Calculated properties

Crystal & Symmetry & System & Method & Remark & Formation energy per atom [eV per atom] & experimental value \\
\hline
InCu$_2$Pd & No. 123 & - & DFT-HSE06 & doubtful: it includes the strain energy of another functional's geometry & -0.31 & - \\
PtSr$_2$H$_4$ & No. 139 & - & DFT-PBEsol & - & -0.62 & - \\
PdMoSe$_4$ & No. 14 & - & DFT-PBEsol & - & -0.32 & - \\
Ga$_4$NAs$_3$ & No. 8 & - & DFT-r2SCAN & - & -0.32 & - \\
Be3HgS3Se & R3m & - & BEEF-vdW & - & -0.65 & - \\
ScCuSe$_2$ & No. 123 & - & RPA@r2SCAN & doubtful: it includes the strain energy of another functional's geometry & -1.10 & - \\
LuLaH$_4$ & No. 123 & 1/1 SL & PET-OMat-S (machine-learned potential) & - & -0.66 & - \\
PbGeO4 & Pnc2 & - & DFT-r2SCAN & - & -1.30 & - \\
SnSc$_2$PbO$_6$ & No. 146 & - & MACE-MPA-0+D3(BJ) (machine-learned potential) & - & -2.65 & - \\
AlZnMg & No. 107 & - & SCAN & - & -0.04 & - \\
KRbSe & No. 129 & - & DFT-r2SCAN & - & -1.26 & - \\
Rh$_2$Ir & No. 71 & - & MACE-MPA-0 (machine-learned potential) & - & -0.02 & - \\
Ca2La4In2SO & I4/mmm & - & DFT-HSE06 & - & -1.28 & - \\
AlGa$_3$N$_3$P & No. 160 & - & PET-OMat-S (machine-learned potential) & - & -0.47 & - \\
GaCs$_2$Cl$_5$ & No. 107 & - & r2SCAN+D4 & - & -1.91 & - \\
Cs$_4$SSe & No. 123 & - & MS-B86bl & - & -1.05 & - \\
ZnYSr & No. 129 & - & MACE-MPA-0 (machine-learned potential) & - & -0.13 & - \\
Zn$_2$AgAu$_2$Ca & No. 164 & - & BEEF-vdW & - & -0.41 & - \\
VZr$_2$HfN$_4$ & No. 10 & - & DFT-r2SCAN & - & -1.76 & - \\
ZnMg$_3$SeTe$_3$ & No. 8 & - & r2SCAN+rVV10+SOC & doubtful: it includes the strain energy of another functional's geometry & -0.96 & - \\
Mn$_2$Pb$_2$S$_3$Te & No. 6 & - & r2SCAN+rVV10 & not the ground state & -0.71 & - \\
Sb$_3$AlSe$_2$S$_2$Te$_2$ & No. 8 & - & rVV10 & - & -0.37 & - \\
Zn7Se5Te2 & R3m & - & r2SCAN+D4 & doubtful: it includes the strain energy of another functional's geometry & -0.73 & - \\
scheelite-type barium tungstate & No. 88 & - & DFT-PBEsol & - & -2.70 & formation enthalpy -2.947 eV/atom (298 K) \\
Cs3Au2Cl2Br3 & I4/mmm & - & rMS-RPBEl & - & -0.99 & - \\
RbTlTeSe4 & Cm & - & DFT-r2SCAN & - & -0.49 & - \\
ZnNi$_2$Sc$_3$ & No. 123 & - & DFT-PBEsol & - & -0.46 & - \\
AlGaB$_2$N$_4$ & No. 38 & - & DFT-HSE06 & - & -0.85 & - \\
InZrSeS & No. 160 & - & SevenNet-0 (machine-learned potential) & - & -1.08 & - \\
Ti2MoWS2Te6 & #8 & - & rVV10 & - & -0.51 & - \\
TlSiP & R3m & - & DFT-r2SCAN & - & 0.16 & - \\
Ga2Al4N3As3 & Pmm2 & - & DFT-HSE06 & doubtful: it includes the strain energy of another functional's geometry & -0.61 & - \\